Calculations on Ba4SSe3 (P4/mmm) with r2SCAN (remark: without LO-TO splitting) yield a highest-frequency Γ mode without LO–TO splitting of 195 cm-1.
With PBEsol, we obtain for IrPd3 (I4/mmm) a DOS near EF (about ±0.2 eV) of 1.633 states/eV per atom, an avg. Fermi velocity vF of 2.715 10⁵ m/s, an unscreened plasma energy averaged over polarisation directions of 5.480 eV, a free-carrier plasma energy in the ab plane of 6.084 eV, a free-carrier plasma energy in the c direction of 4.008 eV and a ρ × λ (directional average) of 6.227 10⁻¹⁶ Ω m².
Calculations on F6HgLiRb (P312) with TPSS (remark: doubtful: it includes the strain energy of another functional's geometry) yield an E_form of -1.7 eV/atom.
Calculations on BaCaIn2Mg2 (P-3m1) with r2SCAN yield a DOS near EF (about ±0.2 eV) of 0.535 states/eV per atom, an unscreened plasma energy averaged over polarisation directions of 3.122 eV, a free-carrier plasma energy in the ab plane of 3.248 eV, a free-carrier plasma energy in the c direction of 2.855 eV, a ρ × λ (directional average) of 26.39 10⁻¹⁶ Ω m² and a product of resistivity and electron mean free path in the ab plane of 24.97 10⁻¹⁶ Ω m².
Calculations on Cu3As (Pm-3m) with PBEsol yield a calculated Eg of 0.7 eV.
Calculations on Ca5S3SeTe (Cm) with r2SCAN+D4 yield a direction-averaged hole mass mh (harmonic mean) of 0.521 mₑ.
Calculations on Al3AsP2 (P3m1) with HSE12 yield a calculated minimum direct band gap of 3.557 eV.
With evGW0@r2SCAN, we obtain for BaMgSe2 (Cmcm) (in the unit cell of BaMgS2) a calculated minimum direct band gap of 3.103 eV.